DD-r2SCAN predicts that a vacancy of In next to interstitial H in CuAu-I ordered InGaAs2 in P-4m2 (an ordered alloy, in its lowest form at each charge) (remark: not checked against measurements) has a transition level above valence band (-1/-2) of 0.45 eV, a pressure coefficient of the transition level's height above the valence band (-1/-2) of 4 meV/GPa and a pressure coefficient of the transition level's depth below the conduction band (-1/-2) of 96 meV/GPa.